First-principles data

When the (010) surface of MgLu2TiO6 (P21/c) (11.1 Å film) is calculated with r2SCAN+rVV10, the surface energy per unit area is 1.7 J/m².